Simulation summary

r2SCAN gives SrNi2 (P6/mmm) (element: Ni) a mean screening shift of the Ni 2p3/2 core level of -0.24 eV.